crystal; space group; system; method; remark; result
Ti₅Se₄; I4/m; -; LDA; -; electronic density of states near the Fermi level (within about 0.4 eV) 0.797 states/eV per atom
TlCuZrSe₃; Cmcm; (110) face, 3.7 Å film; LDA; doubtful: it includes the strain energy of another functional's geometry; surface energy per unit area 0.82 J m⁻²
Cd₂Hg₂Se₃Te; P3m1; As at the Se position (next to 1 Cd and 3 Hg), 1 in 12; r2SCAN; -; "lattice parameter a 4.407 Å; c lattice constant 14.56 Å; average nearest-neighbor distance at the 4-coordinate dopant site 2.567 Å; volume change per atom -0.479 %"
Fe₂Pt₂PdNi₃; P4mm; neutral vacancy on the Fe sublattice (next to 4 Ni, 4 Pd and 4 Pt), 32-atom cell; r2SCAN; -; "electronic density of states near the Fermi level (within about 0.4 eV) 0.636 states/eV per atom; spin polarization P close to the Fermi level -48.11 %; total spin moment m_s of the cell 35.9 μ_B; highest spin moment of any atom 3.368 μ_B"
Ag₃PSe₄; Pmn2₁; Al at the P position, 1 in 4; HSE06; -; "computed maximum gap around the Fermi energy 1.384 eV; computed occupied-unoccupied gap 0.000 eV"
Cs₂GeBr₄ClI; I4mm; -; PET-OMat-S (machine-learned potential); -; bulk modulus B_0 7 GPa
LaPd₂Au; Pmma; (001) face, 6.8 Å film; vdW-DF; doubtful: it includes the strain energy of another functional's geometry; surface energy per unit area 1.07 J m⁻²
Rh3In4; R-3m; (0001) surface, 14.5 Å film; PBEsol; -; work function Φ 4.34 eV
WNi₂; -; (110)-oriented film, about 11 Å thick ({111} on the underlying cubic axes), with Fe for the outermost Ni; HSE06; -; total magnetic moment per atom 0.59 μB per atom
LaZnAl; Imm2; neutral La vacancy (site 2 of 2), 24-atom cell, from the pure elements; PET-MAD-S 1.6 (machine-learned potential); -; E_f 2.99 eV
palladium tetrafluoride; I4₁md; Ag at the Pd position, 1 in 8; SOGGA; -; "total spin moment m_s of the cell 1 μ_B; highest spin moment of any atom 0.261 μ_B"
VTeI; P2₁/m; -; PBEsol+SOC; -; "highest spin moment of any atom 1.981 μ_B; largest magnitude of the atomic orbital moment μ_L 0.009 μ_B"
Sr2AuCu3Sn4; C222; Ba substituting for Sr, 1 in 6; r2SCAN; -; "lattice parameter a 6.499 Å; lattice constant b 6.502 Å; c lattice constant 10.90 Å; average nearest-neighbor distance at the 16-coordinate dopant site 3.558 Å; volume change per atom 1.029 %"
Pd7Al; Fm-3m; neutral Pd-on-Al antisite, 32-atom cell, Al-rich; MACE-MPA-0 (machine-learned potential); -; E_f 2.77 eV
Pb4SnSeTe4; R-3m; Ge substituting for Sn, 1 in 4; HSE06; -; "computed maximum gap around the Fermi energy 0.789 eV; computed occupied-unoccupied gap 0.789 eV"
WReS₂Se₂; Cm; -; r²SCAN+D3(BJ); -; atomic volume 19.2 Å³ per atom
InGa₃PAs₃; R3m; (11-20) face, 6.1 Å film; HSE06; -; electron affinity χ 4.55 eV
SrZrP₂O₈; P-1; S at the O position (site 7 of 8), 1 in 32; r²SCAN+D3(BJ)-ATM; doubtful: it includes the strain energy of another functional's geometry; substitutional energy 3.72 eV
Ta₂Sn₃Se₁₀; P-1; Bi at the Sn position (site 1 of 2), 1 in 6; rVV10; -; electronic density of states near the Fermi level (within about 0.4 eV) 0.342 states/eV per atom
Ag₉Cu; C2/m; -; r2SCAN; -; enthalpy of formation 0.04 eV atom⁻¹
V₂Ru; P-3m1; (11-20) face, 10.3 Å film; r2SCAN; -; "nearest-neighbor distance averaged over all atoms 2.469 Å; height difference between the highest and lowest nuclei in the film 8.163 Å; closest atom–atom distance 2.425 Å"
Ga₅P₂As₂Sb; C2; -; r2SCAN; -; enthalpy of formation -0.42 eV atom⁻¹
Sc₃Rh₄Ga; R-3m; neutral vacancy on the Ga sublattice, 32-atom cell; PBEsol; -; electronic density of states near the Fermi level (within about 0.4 eV) 0.320 states/eV per atom
SrAg₆As₂; P4/mmm; neutral Sr-on-Ag antisite (site 3 of 3), 36-atom cell; HSE06; -; electronic density of states near the Fermi level (within about 0.4 eV) 0.272 states/eV per atom